Computed values

Q: What does rev-vdW-DF2 give for MoTe4Zr (P-6m2) (+3% equibiaxial strain in (0001))?
A: The volume is 29.0 Å³/atom.

Task: estimate the PBEsol result for B20 osmium monosilicide (-2% equibiaxial strain in (111)) (remark: without LO-TO splitting).
Answer: top optical phonon 494 cm-1

Task: estimate the PBE result for tetragonal zirconia.
Answer: shear modulus (Hill average) 53.48 GPa, Young's modulus (Hill average) 144.9 GPa, elastic constant C11 342.4 GPa, elastic constant C12 212.9 GPa and elastic constant C13 51.22 GPa
Experiment gives ZrO2 (P42/nmc) a Young's modulus of 205 GPa (298 K, partially stabilised with 3 mol% Y2O3). Experiment gives ZrO2 (baddeleyite, P21/c) a shear modulus of 97 GPa.

Task: estimate the PBEsol result for rhombohedral KNbO3 (R3m).
Answer: density 4.659 g/cm³, mean distance to the nearest neighbour 2.072 Å, lattice constant a 5.657 Å, lattice constant c 6.946 Å and shortest distance from Nb to another atom 1.902 Å
In the lab, KNbO3 (Amm2) shows a density of 4.59 g/cm³ (298 K).

Task: estimate the r2SCAN result for MoRuN2 (P3m1) (at 20 GPa).
Answer: volume 9.6 Å³/atom

Task: estimate the PBE result for SrNi9As2P3 (P63/mmc).
Answer: largest spin moment on one atom 0.000 μB

Q: What does WC give for a 2D sheet of Sb2SeTe2 (+0.75% uniaxial strain along the shortest lattice vector) (remark: doubtful)?
A: The ionization energy is 4.86 eV.

Q: What does PBE give for Al4AsP3 (Cm) (-1.2% [010] uniaxial strain)?
A: The computed smallest direct gap is 1.644 eV.

Task: estimate the PBEsol result for GeHf2O8Si (I-4m2) (in the Hf2SnSiO8 lattice).
Answer: mean electron mass 0.52 m_e

Task: estimate the r2SCAN result for D022 TiAl3 (I4/mmm).
Answer: density of states within about 0.2 eV of the Fermi level 0.408 states/eV per atom and mean Fermi velocity 4.961 10⁵ m/s

Task: estimate the PET-OMat-S (machine-learned potential) result for magnesium telluride (MgTe) (P63mc) (+3% [11-20] uniaxial strain).
Answer: volume 34.8 Å³/atom

Q: What does PBEsol give for C2Si7Sn3 (P3m1) (external pressure of 2 GPa)?
A: The volume is 20.4 Å³/atom.